{"formula": "tetragonal Hf5Fe4Ga", "sg": "P4/mmm", "xc": "MACE-MPA-0 (machine-learned potential)", "mean atomic volume [Å^3/atom]": 16.1}
{"formula": "tetragonal V3Fe4", "sg": "I4/mmm", "xc": "PET-OMat-S (machine-learned potential)", "mean atomic volume [Å^3/atom]": 12.1}
{"formula": "Pb5Sn2Te7", "sg": "Immm", "case": "Immm order with 48% unlike pairs", "xc": "MACE-MPA-0 (machine-learned potential)", "mean atomic volume [Å^3/atom]": 34.7}
{"formula": "monoclinic BaPd2S4", "sg": "P21/m", "case": "(001) plane strained biaxially by -1.6%", "xc": "PET-OMat-S (machine-learned potential)", "mean atomic volume [Å^3/atom]": 22.6}
{"formula": "RuCoPbO6", "sg": "P-31c", "xc": "MACE-MPA-0 (machine-learned potential)", "mean atomic volume [Å^3/atom]": 12.8}
{"formula": "Mg5PdIn2", "sg": "I4/mmm", "case": "-1% biaxial strain in the (001) plane", "xc": "PBEsol", "mean atomic volume [Å^3/atom]": 19.7}
{"formula": "tetragonal ZrAu4", "sg": "I4/m", "xc": "MACE-MPA-0 (machine-learned potential)", "mean atomic volume [Å^3/atom]": 18.4}
{"formula": "Ba2SrScTi2O9", "sg": "P-3m1", "xc": "HSE06", "mean atomic volume [Å^3/atom]": 13.0}